Computed values

According to PBEsol+DMFT, an osmium-for-iron substitution (Os_Fe) in naquite (FeSi) (1 in 16) has a largest persistent d-electron local moment in the paramagnet of 0.312 Bohr magnetons and a maximum equal-time d-shell moment of 1.623 Bohr magnetons.

According to PBEsol+DMFT, MnTiSb(010) (Pnma) (7.6 Å film) has a largest persistent d-electron local moment in the paramagnet of 3.585 Bohr magnetons and a maximum equal-time d-shell moment of 3.709 Bohr magnetons.

According to PBEsol+DMFT, SnFeNbLi (F-43m) has a largest persistent d-electron local moment in the paramagnet of 0.070 Bohr magnetons and a maximum equal-time d-shell moment of 1.748 Bohr magnetons.

At the PBEsol+DMFT level, a potassium-for-niobium substitution (K_Nb) (8-fold site) in gamma-Nb5Si3 (1 in 20) shows a largest persistent d-electron local moment in the paramagnet of 0.161 Bohr magnetons and a maximum equal-time d-shell moment of 1.756 Bohr magnetons.

At the PBEsol+DMFT level, Ni2ZrP2 (I4/mmm) shows a largest persistent d-electron local moment in the paramagnet of 0.031 Bohr magnetons and a maximum equal-time d-shell moment of 0.951 Bohr magnetons.

According to PBEsol+DMFT, PdCo3Fe2 (P3m1) has a largest persistent d-electron local moment in the paramagnet of 2.088 Bohr magnetons and a maximum equal-time d-shell moment of 2.528 Bohr magnetons.

At the PBEsol+DMFT level, the (10-10) surface of CrRhAs (P-62m) (11.1 Å film) (remark: not the ground state) shows a largest persistent d-electron local moment in the paramagnet of 4.246 Bohr magnetons and a maximum equal-time d-shell moment of 4.346 Bohr magnetons.

According to PBEsol+DMFT, Al3Rh2Fe(101) (P4/mmm) (8.3 Å film) has a largest persistent d-electron local moment in the paramagnet of 1.221 Bohr magnetons, a maximum equal-time d-shell moment of 2.012 Bohr magnetons and a mass enhancement m*/m of 2.305.